First-principles data

optB88-vdW gives Li2CdSiSe3Te in #8 (remark: doubtful) a hole effective mass (harmonic mean over directions) of 1.011 m_0. PBEsol+DMFT predicts that the nickel gallium germanide NiGaGe in #129 has a largest long-lived d-shell local moment in the paramagnetic state of 0.046 μ_B, a largest instantaneous d-shell magnetic moment of 0.968 μ_B and a QP mass enhancement of 1.107.